Computed values

cinnabar mercury telluride, Ge_Te defect, 8.33% Ge | HSE06 (remark: doubtful) | calculated largest gap near EF: 0.884 eV [experimental value: undoped HgTe (zincblende, F-43m): band gap = 0.0 eV (298 K, zero-gap, direct)]